Calculated properties

crystal  space group  case  theory  charge-state +2 formation energy (E_F at the VB maximum) [eV]  charge-state +1 formation energy (E_F at the VB maximum) [eV]  charge-state 0 formation energy (E_F at the VB maximum) [eV]  charge-state -2 formation energy (E_F at the VB maximum) [eV]  charge-state -3 formation energy (E_F at the VB maximum) [eV]
CaIn2O4 (calcium indium oxide)  #227  indium vacancy defect, growth conditions most conducive to defect formation  r2SCAN with HSE06 band edges  4.71  5.06  6.22  9.13  11.46